DFT results

transition-state theory on r2SCAN-D4//PBE0-D3(BJ) run on gas-phase reaction HfCp2Me2 + NH3 → HfCp2Me(NH2) + CH4 (remark: not checked against measurements; the barrier from the reactants' complex may be much higher) finished: base-10 logarithm of the per-molecule reaction rate in s⁻¹ at 200 °C and p(co-reactant) = 100 Pa = -5.9, base-10 logarithm of the per-molecule reaction rate in s⁻¹ at 300 °C and p(co-reactant) = 100 Pa = -4.5, base-10 logarithm of the per-molecule reaction rate in s⁻¹ at 400 °C and p(co-reactant) = 100 Pa = -3.5
transition-state theory on ωB97M-V run on gas-phase reaction Te(OtBu)2 + H2O → Te(OH)(OtBu) + tBuOH (remark: not checked against measurements; the barrier from the reactants' complex may be much higher) finished: base-10 logarithm of the per-molecule reaction rate in s⁻¹ at 200 °C and p(co-reactant) = 100 Pa = -4.5, base-10 logarithm of the per-molecule reaction rate in s⁻¹ at 300 °C and p(co-reactant) = 100 Pa = -3.3, base-10 logarithm of the per-molecule reaction rate in s⁻¹ at 400 °C and p(co-reactant) = 100 Pa = -2.5
transition-state theory on PBE0-D3(BJ) run on gas-phase reaction TiMe4 + HF → TiMe3F + CH4 (remark: not checked against measurements; the reactants first form a complex; the barrier from the reactants' complex may be much higher) finished: base-10 logarithm of the per-molecule reaction rate in s⁻¹ at 200 °C and p(co-reactant) = 100 Pa = 4.0, base-10 logarithm of the per-molecule reaction rate in s⁻¹ at 300 °C and p(co-reactant) = 100 Pa = 3.9, base-10 logarithm of the per-molecule reaction rate in s⁻¹ at 400 °C and p(co-reactant) = 100 Pa = 3.8
transition-state theory on ωB97M(2)//PBE0-D3(BJ) run on gas-phase reaction MoCl4(PMe3)2 + H2 → MoHCl3(PMe3)2 + HCl (remark: not checked against measurements; oxidative addition wasn't searched) finished: base-10 logarithm of the per-molecule reaction rate in s⁻¹ at 200 °C and p(co-reactant) = 100 Pa = -8.0, base-10 logarithm of the per-molecule reaction rate in s⁻¹ at 300 °C and p(co-reactant) = 100 Pa = -6.0, base-10 logarithm of the per-molecule reaction rate in s⁻¹ at 400 °C and p(co-reactant) = 100 Pa = -4.5
transition-state theory on ωB97M-V//PBE0-D3(BJ) run on gas-phase reaction WCl4 + SiH4 → WHCl3 + SiH3Cl (remark: not checked against measurements; oxidative addition wasn't searched) finished: base-10 logarithm of the per-molecule reaction rate in s⁻¹ at 200 °C and p(co-reactant) = 100 Pa = -5.5, base-10 logarithm of the per-molecule reaction rate in s⁻¹ at 300 °C and p(co-reactant) = 100 Pa = -3.9, base-10 logarithm of the per-molecule reaction rate in s⁻¹ at 400 °C and p(co-reactant) = 100 Pa = -2.8
transition-state theory on ωB97M(2)//PBE0-D3(BJ) run on the gas-phase reaction SiH2(NHtBu)2 + H2O → SiH(NHtBu)2(OH) + H2 (remark: not checked against measurements; the barrier from the reactants' complex may be much higher) finished: base-10 logarithm of the per-molecule reaction rate in s⁻¹ at 200 °C and p(co-reactant) = 100 Pa = -12.1, base-10 logarithm of the per-molecule reaction rate in s⁻¹ at 300 °C and p(co-reactant) = 100 Pa = -9.7, base-10 logarithm of the per-molecule reaction rate in s⁻¹ at 400 °C and p(co-reactant) = 100 Pa = -8.0
transition-state theory on ωB97M(2)//ωB97M-V run on the gas-phase reaction AlEt2Cl + H2O → AlEt2(OH) + HCl (remark: not checked against measurements; the saddle lies below the separated products; the reactants first form a complex; the barrier from the reactants' complex may be much higher) finished: base-10 logarithm of the per-molecule reaction rate in s⁻¹ at 200 °C and p(co-reactant) = 100 Pa = 2.1, base-10 logarithm of the per-molecule reaction rate in s⁻¹ at 300 °C and p(co-reactant) = 100 Pa = 2.2, base-10 logarithm of the per-molecule reaction rate in s⁻¹ at 400 °C and p(co-reactant) = 100 Pa = 2.3
transition-state theory on PBE0-D3(BJ) run on gas-phase reaction Ir(acac)3 + HF → IrF(acac)2 + Hacac, acac: acetylacetonato (remark: not checked against measurements; the saddle lies below the separated products; the barrier from the reactants' complex may be much higher) finished: base-10 logarithm of the per-molecule reaction rate in s⁻¹ at 200 °C and p(co-reactant) = 100 Pa = -9.2, base-10 logarithm of the per-molecule reaction rate in s⁻¹ at 300 °C and p(co-reactant) = 100 Pa = -7.0, base-10 logarithm of the per-molecule reaction rate in s⁻¹ at 400 °C and p(co-reactant) = 100 Pa = -5.4
transition-state theory on ωB97M-V//PBE0-D3(BJ) run on gas-phase reaction SeMe2 + H2O → SeMe(OH) + CH4 (remark: not checked against measurements; the barrier from the reactants' complex may be much higher) finished: base-10 logarithm of the per-molecule reaction rate in s⁻¹ at 200 °C and p(co-reactant) = 100 Pa = -35.8, base-10 logarithm of the per-molecule reaction rate in s⁻¹ at 300 °C and p(co-reactant) = 100 Pa = -29.0, base-10 logarithm of the per-molecule reaction rate in s⁻¹ at 400 °C and p(co-reactant) = 100 Pa = -24.2
transition-state theory on PBE0-D3(BJ) run on gas-phase reaction BiEt3 + H2O → BiEt2(OH) + C2H6 (remark: not checked against measurements; the barrier from the reactants' complex may be much higher) finished: base-10 logarithm of the per-molecule reaction rate in s⁻¹ at 200 °C and p(co-reactant) = 100 Pa = -13.8, base-10 logarithm of the per-molecule reaction rate in s⁻¹ at 300 °C and p(co-reactant) = 100 Pa = -10.9, base-10 logarithm of the per-molecule reaction rate in s⁻¹ at 400 °C and p(co-reactant) = 100 Pa = -8.8
transition-state theory on ωB97M(2)//PBE0-D3(BJ) run on gas-phase reaction SiHMe3 + HF → SiMe3F + H2 (remark: not checked against measurements; the barrier from the reactants' complex may be much higher) finished: base-10 logarithm of the per-molecule reaction rate in s⁻¹ at 200 °C and p(co-reactant) = 100 Pa = -10.2, base-10 logarithm of the per-molecule reaction rate in s⁻¹ at 300 °C and p(co-reactant) = 100 Pa = -7.9, base-10 logarithm of the per-molecule reaction rate in s⁻¹ at 400 °C and p(co-reactant) = 100 Pa = -6.2
transition-state theory on ωB97M-V//PBE0-D3(BJ) run on gas-phase reaction Mo(NEtMe)6 + NH3 → Mo(NH2)(NEtMe)5 + HNEtMe (remark: not checked against measurements; the barrier from the reactants' complex may be much higher) finished: base-10 logarithm of the per-molecule reaction rate in s⁻¹ at 200 °C and p(co-reactant) = 100 Pa = -28.3, base-10 logarithm of the per-molecule reaction rate in s⁻¹ at 300 °C and p(co-reactant) = 100 Pa = -23.2, base-10 logarithm of the per-molecule reaction rate in s⁻¹ at 400 °C and p(co-reactant) = 100 Pa = -19.6
transition-state theory on PBE0-D3(BJ) run on gas-phase reaction MoCpMe(CO)3 + NH3 → MoCp(NH2)(CO)3 + CH4 (remark: not checked against measurements; the barrier from the reactants' complex may be much higher) finished: base-10 logarithm of the per-molecule reaction rate in s⁻¹ at 200 °C and p(co-reactant) = 100 Pa = -21.5, base-10 logarithm of the per-molecule reaction rate in s⁻¹ at 300 °C and p(co-reactant) = 100 Pa = -17.2, base-10 logarithm of the per-molecule reaction rate in s⁻¹ at 400 °C and p(co-reactant) = 100 Pa = -14.2
transition-state theory on PBE0-D3(BJ) run on gas-phase reaction Si(OEt)4 + NH3 → Si(NH2)(OEt)3 + EtOH (remark: not checked against measurements; the barrier from the reactants' complex may be much higher) finished: base-10 logarithm of the per-molecule reaction rate in s⁻¹ at 200 °C and p(co-reactant) = 100 Pa = -10.3, base-10 logarithm of the per-molecule reaction rate in s⁻¹ at 300 °C and p(co-reactant) = 100 Pa = -8.1, base-10 logarithm of the per-molecule reaction rate in s⁻¹ at 400 °C and p(co-reactant) = 100 Pa = -6.5
transition-state theory on ωB97M(2)//PBE0-D3(BJ) run on the gas-phase reaction Rh(allyl)(cod) + NH3 → Rh(NH2)(cod) + propene, cod: 1,5-cyclooctadiene (remark: not checked against measurements; the saddle lies below the separated products; the barrier from the reactants' complex may be much higher) finished: base-10 logarithm of the per-molecule reaction rate in s⁻¹ at 200 °C and p(co-reactant) = 100 Pa = -7.3, base-10 logarithm of the per-molecule reaction rate in s⁻¹ at 300 °C and p(co-reactant) = 100 Pa = -5.6, base-10 logarithm of the per-molecule reaction rate in s⁻¹ at 400 °C and p(co-reactant) = 100 Pa = -4.5
transition-state theory on CCSD(T)//PBE0-D3(BJ) run on the gas-phase reaction Mo(NMe2)4 + NH3 → Mo(NH2)(NMe2)3 + HNMe2 (remark: not checked against measurements; the barrier from the reactants' complex may be much higher) finished: base-10 logarithm of the per-molecule reaction rate in s⁻¹ at 200 °C and p(co-reactant) = 100 Pa = -3.3, base-10 logarithm of the per-molecule reaction rate in s⁻¹ at 300 °C and p(co-reactant) = 100 Pa = -2.3, base-10 logarithm of the per-molecule reaction rate in s⁻¹ at 400 °C and p(co-reactant) = 100 Pa = -1.6
transition-state theory on CCSD(T)//PBE0-D3(BJ) run on the gas-phase reaction AlBr3 + HF → AlFBr2 + HBr (remark: not checked against measurements; the saddle lies below the separated products; the reactants first form a complex; the barrier from the reactants' complex may be much higher) finished: base-10 logarithm of the per-molecule reaction rate in s⁻¹ at 200 °C and p(co-reactant) = 100 Pa = 6.3, base-10 logarithm of the per-molecule reaction rate in s⁻¹ at 300 °C and p(co-reactant) = 100 Pa = 5.8, base-10 logarithm of the per-molecule reaction rate in s⁻¹ at 400 °C and p(co-reactant) = 100 Pa = 5.4
transition-state theory on CCSD(T)//PBE0-D3(BJ) run on gas-phase reaction NbCl5 + HF → NbFCl4 + HCl (remark: not checked against measurements; the barrier from the reactants' complex may be much higher) finished: base-10 logarithm of the per-molecule reaction rate in s⁻¹ at 200 °C and p(co-reactant) = 100 Pa = 1.9, base-10 logarithm of the per-molecule reaction rate in s⁻¹ at 300 °C and p(co-reactant) = 100 Pa = 2.1, base-10 logarithm of the per-molecule reaction rate in s⁻¹ at 400 °C and p(co-reactant) = 100 Pa = 2.3
transition-state theory on r2SCAN-D4//PBE0-D3(BJ) run on gas-phase reaction Sn(dmamp)2 + NH3 → Sn(NH2)(dmamp) + Hdmamp, dmamp: 1-dimethylamino-2-methyl-2-propoxo (remark: not checked against measurements; the saddle lies below the separated products; the barrier from the reactants' complex may be much higher) finished: base-10 logarithm of the per-molecule reaction rate in s⁻¹ at 200 °C and p(co-reactant) = 100 Pa = -3.3, base-10 logarithm of the per-molecule reaction rate in s⁻¹ at 300 °C and p(co-reactant) = 100 Pa = -2.3, base-10 logarithm of the per-molecule reaction rate in s⁻¹ at 400 °C and p(co-reactant) = 100 Pa = -1.6
transition-state theory on r2SCAN-D4//PBE0-D3(BJ) run on gas-phase reaction Ge2H6 + HF → GeH2(GeH3)F + H2 (remark: not checked against measurements; the barrier from the reactants' complex may be much higher) finished: base-10 logarithm of the per-molecule reaction rate in s⁻¹ at 200 °C and p(co-reactant) = 100 Pa = -11.4, base-10 logarithm of the per-molecule reaction rate in s⁻¹ at 300 °C and p(co-reactant) = 100 Pa = -8.7, base-10 logarithm of the per-molecule reaction rate in s⁻¹ at 400 °C and p(co-reactant) = 100 Pa = -6.8
transition-state theory on ωB97M-V//PBE0-D3(BJ) run on gas-phase reaction SiH2Cl2 + NH3 → SiHCl2(NH2) + H2 (remark: not checked against measurements; the barrier from the reactants' complex may be much higher) finished: base-10 logarithm of the per-molecule reaction rate in s⁻¹ at 200 °C and p(co-reactant) = 100 Pa = -13.4, base-10 logarithm of the per-molecule reaction rate in s⁻¹ at 300 °C and p(co-reactant) = 100 Pa = -10.6, base-10 logarithm of the per-molecule reaction rate in s⁻¹ at 400 °C and p(co-reactant) = 100 Pa = -8.5
transition-state theory on ωB97M-V//PBE0-D3(BJ) run on the gas-phase reaction RhCp(C2H4)2 + H2 → RhH(C2H4)2 + CpH (remark: not checked against measurements; oxidative addition wasn't searched) finished: base-10 logarithm of the per-molecule reaction rate in s⁻¹ at 200 °C and p(co-reactant) = 100 Pa = -15.2, base-10 logarithm of the per-molecule reaction rate in s⁻¹ at 300 °C and p(co-reactant) = 100 Pa = -11.9, base-10 logarithm of the per-molecule reaction rate in s⁻¹ at 400 °C and p(co-reactant) = 100 Pa = -9.6
transition-state theory on ωB97M(2)//PBE0-D3(BJ) run on the gas-phase reaction AlMe2Cl + H2O → AlMeCl(OH) + CH4 (remark: not checked against measurements; the reactants first form a complex; the barrier from the reactants' complex may be much higher) finished: base-10 logarithm of the per-molecule reaction rate in s⁻¹ at 200 °C and p(co-reactant) = 100 Pa = 2.8, base-10 logarithm of the per-molecule reaction rate in s⁻¹ at 300 °C and p(co-reactant) = 100 Pa = 2.8, base-10 logarithm of the per-molecule reaction rate in s⁻¹ at 400 °C and p(co-reactant) = 100 Pa = 2.7
transition-state theory on ωB97M-V//PBE0-D3(BJ) run on the gas-phase reaction Hf(OtBu)4 + H2S → Hf(OtBu)3(SH) + tBuOH (remark: not checked against measurements; the saddle lies below the separated products; the barrier from the reactants' complex may be much higher) finished: base-10 logarithm of the per-molecule reaction rate in s⁻¹ at 200 °C and p(co-reactant) = 100 Pa = -1.2, base-10 logarithm of the per-molecule reaction rate in s⁻¹ at 300 °C and p(co-reactant) = 100 Pa = -1.0, base-10 logarithm of the per-molecule reaction rate in s⁻¹ at 400 °C and p(co-reactant) = 100 Pa = -0.9
transition-state theory on CCSD(T)//PBE0-D3(BJ) run on the gas-phase reaction NiF2 + H2 → NiHF + HF (remark: not checked against measurements; the program warned about an electronic state; oxidative addition wasn't searched) finished: base-10 logarithm of the per-molecule reaction rate in s⁻¹ at 200 °C and p(co-reactant) = 100 Pa = -3.0, base-10 logarithm of the per-molecule reaction rate in s⁻¹ at 300 °C and p(co-reactant) = 100 Pa = -1.6, base-10 logarithm of the per-molecule reaction rate in s⁻¹ at 400 °C and p(co-reactant) = 100 Pa = -0.6
transition-state theory on PBE0-D3(BJ) run on the gas-phase reaction SiMeCl3 + HF → SiMeFCl2 + HCl (remark: not checked against measurements; the barrier from the reactants' complex may be much higher) finished: base-10 logarithm of the per-molecule reaction rate in s⁻¹ at 200 °C and p(co-reactant) = 100 Pa = -9.7, base-10 logarithm of the per-molecule reaction rate in s⁻¹ at 300 °C and p(co-reactant) = 100 Pa = -7.5, base-10 logarithm of the per-molecule reaction rate in s⁻¹ at 400 °C and p(co-reactant) = 100 Pa = -5.9
transition-state theory on ωB97M-V//PBE0-D3(BJ) run on gas-phase reaction Co(MeCp)(cod) + H2 → CoH(cod) + MeCpH, cod: 1,5-cyclooctadiene (remark: not checked against measurements; spin-contaminated; the products need a change of spin; oxidative addition wasn't searched) finished: base-10 logarithm of the per-molecule reaction rate in s⁻¹ at 200 °C and p(co-reactant) = 100 Pa = -20.7, base-10 logarithm of the per-molecule reaction rate in s⁻¹ at 300 °C and p(co-reactant) = 100 Pa = -16.3, base-10 logarithm of the per-molecule reaction rate in s⁻¹ at 400 °C and p(co-reactant) = 100 Pa = -13.2
transition-state theory on r2SCAN-D4//PBE0-D3(BJ) run on the gas-phase reaction BiCl3 + HF → BiFCl2 + HCl (remark: not checked against measurements; the saddle lies below the separated products; the barrier from the reactants' complex may be much higher) finished: base-10 logarithm of the per-molecule reaction rate in s⁻¹ at 200 °C and p(co-reactant) = 100 Pa = 0.8, base-10 logarithm of the per-molecule reaction rate in s⁻¹ at 300 °C and p(co-reactant) = 100 Pa = 1.2, base-10 logarithm of the per-molecule reaction rate in s⁻¹ at 400 °C and p(co-reactant) = 100 Pa = 1.5
transition-state theory on PBE0-D3(BJ) run on gas-phase reaction Ru(EtCp)2 + HF → Ru(EtCp)F + EtCpH (remark: not checked against measurements; the saddle lies below the separated products; the barrier from the reactants' complex may be much higher) finished: base-10 logarithm of the per-molecule reaction rate in s⁻¹ at 200 °C and p(co-reactant) = 100 Pa = -16.9, base-10 logarithm of the per-molecule reaction rate in s⁻¹ at 300 °C and p(co-reactant) = 100 Pa = -12.1, base-10 logarithm of the per-molecule reaction rate in s⁻¹ at 400 °C and p(co-reactant) = 100 Pa = -9.4
transition-state theory on CCSD(T)//PBE0-D3(BJ) run on gas-phase reaction GeCl4 + NH3 → GeCl3(NH2) + HCl (remark: not checked against measurements; the barrier from the reactants' complex may be much higher) finished: base-10 logarithm of the per-molecule reaction rate in s⁻¹ at 200 °C and p(co-reactant) = 100 Pa = -5.4, base-10 logarithm of the per-molecule reaction rate in s⁻¹ at 300 °C and p(co-reactant) = 100 Pa = -4.0, base-10 logarithm of the per-molecule reaction rate in s⁻¹ at 400 °C and p(co-reactant) = 100 Pa = -3.0
transition-state theory on PBE0-D3(BJ) run on gas-phase reaction HfBr4 + HF → HfFBr3 + HBr (remark: not checked against measurements; the barrier from the reactants' complex may be much higher) finished: base-10 logarithm of the per-molecule reaction rate in s⁻¹ at 200 °C and p(co-reactant) = 100 Pa = 3.0, base-10 logarithm of the per-molecule reaction rate in s⁻¹ at 300 °C and p(co-reactant) = 100 Pa = 3.1, base-10 logarithm of the per-molecule reaction rate in s⁻¹ at 400 °C and p(co-reactant) = 100 Pa = 3.2
transition-state theory on r2SCAN-D4//PBE0-D3(BJ) run on gas-phase reaction Sn(hfac)2 + H2O → Sn(OH)(hfac) + Hhfac, hfac: hexafluoroacetylacetonato (remark: not checked against measurements; the saddle lies below the separated products; the barrier from the reactants' complex may be much higher) finished: base-10 logarithm of the per-molecule reaction rate in s⁻¹ at 200 °C and p(co-reactant) = 100 Pa = -1.6, base-10 logarithm of the per-molecule reaction rate in s⁻¹ at 300 °C and p(co-reactant) = 100 Pa = -1.0, base-10 logarithm of the per-molecule reaction rate in s⁻¹ at 400 °C and p(co-reactant) = 100 Pa = -0.5